DFT results

Task: estimate the PBEsol result for orthorhombic WTa<sub>3</sub> (Immm).
Answer: electronic density of states near the Fermi level (within about 0.4 eV) 1.052 states/eV per atom and ω<sub>max</sub>(Γ) of the simulation cell 185.0 cm⁻¹

Q: What does LDA+SOC give for tetragonal PbGeTe<sub>4</sub> (I422) (+1% biaxial strain parallel to (001), zero out-of-plane strain)?
A: The electronic density of states near the Fermi level (within about 0.2 eV) is 0.212 states/eV per atom.